DFT results

Cd2HgMg2SeTe4 [Cm, monoclinic] by HSE06 => mean separation ⟨d⟩ between cadmium and its 4 closest neighbors 2.814 angstrom, mean separation ⟨d⟩ between magnesium and its 4 closest neighbors 2.767 angstrom
CdHgMg2SSe3 [Cm, monoclinic] by HSE06 => mean separation ⟨d⟩ between cadmium and its 4 closest neighbors 2.618 angstrom, mean separation ⟨d⟩ between mercury and its 4 closest neighbors 2.632 angstrom
CdHg4Te8Zn3 [Cm, monoclinic] by PBEsol => mean separation ⟨d⟩ between cadmium and its 4 closest neighbors 2.807 angstrom, mean separation ⟨d⟩ between zinc and its 4 closest neighbors 2.679 angstrom
CdHg4MgS6 [Cm, monoclinic] by r2SCAN => mean separation ⟨d⟩ between cadmium and its 4 closest neighbors 2.543 angstrom, mean separation ⟨d⟩ between magnesium and its 4 closest neighbors 2.452 angstrom
Cd2HgSSeTe [C2, monoclinic] by r2SCAN => mean separation ⟨d⟩ between cadmium and its 4 closest neighbors 2.668 angstrom, mean separation ⟨d⟩ between mercury and its 4 closest neighbors 2.736 angstrom